We ran HSE06+BSE on BaTlO6I [P312] and found that its binding energy of the lowest direct exciton is 0.752 eV.

When Pt3Se8 [R-3] is calculated with SevenNet-0 (machine-learned potential), the shear modulus (Hill average) is 11.18 GPa, the Young's modulus (Hill average) is 31.02 GPa, the elastic constant C11 is 56.56 GPa, the elastic constant C12 is 35.39 GPa, the elastic constant C13 is 42.73 GPa and the elastic constant C33 is 61.94 GPa.